Calculated properties

When lithium americium oxide (Li$_{5}$AmO$_{6}$) in #12 is calculated with r2SCAN, the effective valence band density of states (300 K) is 1.4e+20 cm^-3, the ΔE to next VB (same spin) is 0.82 eV and the energy separation between the spin-up and spin-down valence-band maxima is 0.60 eV.
We ran r2SCAN on TaVGeC in #187 and found that its 400–700 nm absorption cross section per volume of a sphere in water in the small-particle limit is 14 μm²/μm³ and its 700–1350 nm absorption cross section per volume of a sphere in water in the small-particle limit is 4.9 μm²/μm³.
When intermetallic Zn$_{2}$In$_{3}$Ga$_{4}$ in #12 is calculated with r2SCAN, the average Zn Bader charge is -0.15 e, the average In Bader charge is 0.28 e and the average Ga Bader charge is -0.13 e.
When Rb$_{3}$SeF in #221 is calculated with r2SCAN+rVV10 shifted to the HSE06 gap, the direct-transition absorption onset at α = 10 × 10⁴ cm⁻¹ is 4.07 eV, the direct contribution to the absorption coefficient at 589 nm is 0.00 per μm and the η$_{max}$ of an ideal 0.5 μm thick solar cell (direct transitions only) is 3.9 %.
When Ti₂Rh₅ZnB₂ in P4/mbm is calculated with r2SCAN, the Rh–B nearest-neighbor distance is 2.14 angstrom, the Rh–Zn nearest-neighbor distance is 2.56 angstrom and the Ti–B nearest-neighbor distance is 2.56 angstrom.
As measured, FeSi (P213) has a formation enthalpy of -75 kJ/mol. When B20 FeSi is calculated with r2SCAN, the enthalpy of formation is -0.28 eV atom⁻¹.
When intermetallic Ti$_{2}$Rh$_{3}$In$_{2}$ in #166 is calculated with r2SCAN, the Ti–Rh nearest-neighbor distance is 2.53 angstrom and the Rh–In nearest-neighbor distance is 2.78 angstrom.
We ran r2SCAN on intermetallic CuInGa in #131 and found that its number of 4s electrons per gallium atom in filled states is 1.2, its E$_{F}$-referenced center of mass of the occupied Ga 4s partial DOS is -6.06 eV, its number of 4p electrons per gallium atom in filled states is 2.1 and its E$_{F}$-referenced center of mass of the occupied Ga 4p partial DOS is -3.37 eV.
We ran r2SCAN on intermetallic Ca$_{3}$NiZn in #12 and found that its V$_{zz}$ at the Ni nucleus is -1.62 ×10²¹ V/m², its nickel electric field gradient (EFG) asymmetry parameter is 0.20, its absolute value of the nuclear quadrupole coupling constant of nickel is 6.36 MHz, its highest pure quadrupole resonance frequency of nickel is 3.20 MHz, its V$_{zz}$ at the Zn nucleus is -1.12 ×10²¹ V/m² and its zinc electric field gradient (EFG) asymmetry parameter is 0.95.
We ran r2SCAN+U on CuMn$_{2}$(AsO$_{4}$)$_{2}$ in #2 and found that its B$_{0}$ is 70 GPa.
We ran r2SCAN on CaB$_{2}$C$_{6}$ in #42 and found that its shear modulus G is 88.8 GPa, its E is 220 GPa, its Poisson ratio (ν) is 0.24, its mass per unit volume is 2.17 g/cm³, its B is 97.2 GPa and its universal anisotropy index A^U is 19.
When C18H26 in P-1 is calculated with r2SCAN+rVV10 shifted to the HSE06 gap, the 589 nm refractive index along an indicatrix axis inclined at 8° to b is 1.61, the n(589 nm) at 18° from the a axis is 1.76 and the n (λ = 589 nm, E nearly ⊥ ab) is 1.87.